- monoclinic Ni₂Co₂SiGe₃ (Pm): PET-OMat-S (machine-learned potential) wavenumber of the lowest-lying optical phonon at the Brillouin zone centre (negative if imaginary) 105.3 cm⁻¹
- rhombohedral Mn₃PdCo₃ (R3): PET-OMat-S (machine-learned potential) wavenumber of the lowest-lying optical phonon at the Brillouin zone centre (negative if imaginary) 140.5 cm⁻¹
- rhombohedral GaInSeTe (R3m): MACE-MPA-0+D3(BJ) (machine-learned potential) wavenumber of the lowest-lying optical phonon at the Brillouin zone centre (negative if imaginary) 44.42 cm⁻¹
- tin selenide, 2D form: DFT-r2SCAN (remark: doubtful: it relaxed to a cell whose proportions differ from the given one's by over 8%) wavenumber of the lowest-lying optical phonon at the Brillouin zone centre (negative if imaginary) 51.09 cm⁻¹